Simulation summary

We ran HSE06 on monoclinic Sr2ZnAsN in P21/m and found that its calculated E_g is 1.50 eV.